Sc1 Se2 Tl1 (R-3m), uniaxial strain ε = -1.2% along [0001] | PBEsol | ΔE vs. the undeformed cell 0.842 meV/atom | stress along the uniaxial loading direction (positive for tension) -0.864 GPa
ordered Ge0.75Si0.25 (C2/m), (001) biaxial strain, ε = -3% | PET-MAD-S 1.6 (machine-learned potential) | ΔE vs. the undeformed cell 18.03 meV/atom | mean in-plane stress σ∥ (positive = tensile) -4.632 GPa
Hf1 Pt1 Se4 (P2/m), +2% biaxial strain in (100), no Poisson relaxation | PET-OMat-S+D3(BJ) (machine-learned potential) | ΔE vs. the undeformed cell 7.575 meV/atom | mean in-plane stress σ∥ (positive = tensile) 2.583 GPa
Bi1 Cd2 O6 Ta1 (R-3), (0001) biaxial strain, ε = -2% | MACE-MPA-0 (machine-learned potential) | ΔE vs. the undeformed cell 9.100 meV/atom | mean in-plane stress σ∥ (positive = tensile) -5.038 GPa
ordered Mg0.75Zn0.25O (Cmmm), uniaxial strain ε = -1.6% along [010] | PBEsol | ΔE vs. the undeformed cell 1.841 meV/atom | stress along the uniaxial loading direction (positive for tension) -3.933 GPa
Sn1 Te4 W1 (P-6m2), (0001) biaxial strain, ε = -3% | rev-vdW-DF2 (remark: doubtful) | ΔE vs. the undeformed cell 13.82 meV/atom
cesium hexafluorotitanate(IV) (P-3m1), uniaxial strain ε = +1.2% along [1-100] | LDA | ΔE vs. the undeformed cell 0.283 meV/atom | stress along the uniaxial loading direction (positive for tension) 0.524 GPa
Ca1 H2 O2, freestanding sheet, in-plane εxx = εyy = +0.75% | PBE | ΔE vs. the undeformed cell 0.233 meV/atom | mean in-plane stress (σxx + σyy)/2 (negative in compression) 0.451 N/m
Ni1 Pt2 Si4 Ti1 (Pm), uniaxial strain ε = +0.75% along [010] | MACE-MPA-0 (machine-learned potential) | ΔE vs. the undeformed cell 0.173 meV/atom | stress along the uniaxial loading direction (positive for tension) 0.505 GPa
cubic perovskite SrNbO3, +2.4% biaxial strain in (001), no Poisson relaxation | PBE (remark: doubtful) | ΔE vs. the undeformed cell 17.80 meV/atom
SrAl2HfO6 (Imm2), +1% biaxial strain in the (100) plane | PBE | ΔE vs. the undeformed cell 2.254 meV/atom | mean in-plane stress σ∥ (positive = tensile) 3.643 GPa
ordered Ta0.25Nb0.75As0.25P0.75 (Pmm2), uniaxial strain ε = +0.75% along [100] | MACE-MPA-0 (machine-learned potential) | ΔE vs. the undeformed cell 0.767 meV/atom | stress along the uniaxial loading direction (positive for tension) 2.038 GPa